Compound, System, Method, Average aluminum–host bond length (aluminum in the second atomic layer) [angstrom], Mean length of the Al atom's bonds to the host (in the fourth atomic layer) [Å], Mean distance from aluminum in the sixth atomic layer to its bonded host neighbours [angstrom]
H-covered GaN(000-1), "neutral Al atom on Ga's site, H on three top atoms in four, 1.05 nm² cell", r²SCAN+rVV10, 1.89, 1.89, 1.89